First-principles data

Formula, Space group, Case, Method, Unoccupied surface-state position below the conduction band edge [eV], Half the trace of the surface stress tensor (tensile positive) [N/m]
chalcopyrite ZnSiAs2, I-42d, "(001) surface, ending in half a plane of As over ZnSi", DFT-r2SCAN, 0.63, 1.0
Ca7N9NbSi2, "P21/m, no. 11", "(111) surface, N termination above 5 Ca", DFT-r2SCAN, 0.60, 0.7
MgVO3, Cmcm, "(111) surface, ending in O over O and MgV", DFT-r2SCAN, 0.44, 1.2
GdLuO3, "Pnma, no. 62", "(110) surface, Gd (out of GdO) termination above O, O (out of GdO), O, 2 Lu, O, GdO, O, O, GdO and O", DFT-r2SCAN, 1.44, -0.3
Si-I, -, "(100) surface, Si termination above Si", DFT-r2SCAN, 0.50, 0.5
AuCrS2, "R-3m, no. 166", "(10-11) surface, a half layer of Cr termination above S", DFT-r2SCAN, 0.71, -0.1
La2Te4O11, C2/c, "(001) surface, ending in half a plane of O over Te", DFT-r2SCAN, 0.45, 0.1
SnSO4, P-1, "(001) surface, ending in half a plane of O over S", r2SCAN+rVV10, 0.45, 0.6